Simulation summary

Compound	Symmetry	Case	Functional	Result	experiment
RbCuScF₆	P312	-	GGA-PBEsol	net magnetization 0.1 μB/atom	-
C₄Cl₆	C2/m	-	rVV10	calculated E_gap 3.7 eV	-
TaOF₂	P4/mmm	-	r2SCAN meta-GGA	average volume per atom 16 A^3/atom	-
PbHg₄Te₅	I4̄m2	-	r2SCAN meta-GGA	average volume per atom 38 A^3/atom	-
OsRhPtNi	Pmmm	+1.2% biaxial strain in the (010) plane	GGA-PBEsol	average volume per atom 13 A^3/atom	-
VFeAs2	Pmc21	-	GGA-PBEsol	net magnetization 0.3 μB/atom	-
Zn₄S₂SeTe	P3m1	-	r2SCAN meta-GGA	hole effective mass (harmonic mean over directions) 0.328 m₀	-
Sc5As4Se	Immm	-	SevenNet-l3i5 (machine-learned potential)	average volume per atom 21 A^3/atom	-
Fe₂NiSn	P4/mmm	-	HISS	net magnetization 1.6 μB/atom	-
Sc2V2O7	C2/m	spins alternating (110) planes	HSE06 hybrid DFT	calculated minimum direct band gap 2.527 eV; maximum spin magnetic moment on a single atom 0.898 Bohr magnetons	-
IrNi₃Cu₄	I4/mmm	at 15 GPa	GAM	density of electronic states g(E) within roughly 0.2 eV on either side of the Fermi level 1.205 states/eV per atom; spin polarization ratio near the Fermi energy -64.33 %; maximum spin magnetic moment on a single atom 0.552 Bohr magnetons	-
silicon monotelluride (SiTe)	Cmc2₁	uniaxial [001] strain of +0.75%	TASK	calculated E_gap 1.1 eV	unstrained SiTe (amorphous): optical gap = 1.24 eV (mobility edge to mobility edge transition, pump-probe reflectivity)